Calculated properties

## Ru(10-10) with O at the transition state for inward diffusion, end states: most stable surface site and most stable subsurface site down to 2.15 Å, moving atom: the most weakly adsorbed of 10 O per cell (14.4 nm⁻²), others remain adsorbed
rev-vdW-DF2 results
vibrational frequency of O in the fixed host (lower of two modes across the path): 504 cm⁻¹
vibrational frequency of O in the fixed host (higher of two modes across the path): 609 cm⁻¹